Computed values

We ran r2SCAN+rVV10 on the etch step (*O)2SiF2 + CF4(g) → (*O)SiF3 + *OCF3 (CF4 breaking the Si-O back bond; once the site has reacted with 1 HF) on OH-terminated amorphous SiO$_{2}$ (4.1 OH nm⁻²) (at the Si that starts bonded to F at 1.57, F at 1.58, O at 1.60 and O at 1.61 Å, whose 1.61 Å bond breaks, 1.45 nm² cell) (remark: one patch of a glass that a learned potential made; one site of one small amorphous model; the surface is metastable, as it has a lower form; so low a frequency is only rough) and found that its lower bound on the transition state's imaginary frequency is 140 cm-1.